Simulation summary

Ta diffusion along the coincidence interface of Mo(001) with TiN(001), 8:9 heterointerface supercell, azimuthal angle 45°, misfit strain of -0.7% and -0.7% accommodated in TiN | PBEsol (remark: the same calculation in r2SCAN missed its lab check; an idealized interface; may depend on the cell's width) | activation energy in the easiest direction minus the bulk's: -1.48 eV | activation energy in the easiest direction minus the bulk's, plus the segregation energy: -1.88 eV